Formula & Space group & Functional & Formation enthalpy [eV atom⁻¹] \\
\hline
C14 Fe2Sc & - & r²SCAN & -0.15 \\
Ni6Ir & P63/m & r²SCAN & 0.03 \\
tetragonal Sc-Mg-Ag compound Sc4Mg3Ag3 & P4/nmm, tetragonal & r²SCAN & -0.17 \\
Zr2AuIn2 & Pmm2 & r²SCAN & -0.53 \\
monoclinic Cr2I2SSe & P21/m, monoclinic & r2SCAN+rVV10 & -0.80 \\
monoclinic ordered In0.5Ga1.5Se3 & P21, monoclinic & r2SCAN+rVV10 & -0.68 \\
CoIr2S5 & C2/m & r2SCAN+rVV10 & -0.47 \\
orthorhombic Ba-Sr-Pt compound BaSr3Pt5 & Pbcm, orthorhombic & r²SCAN & -0.91 \\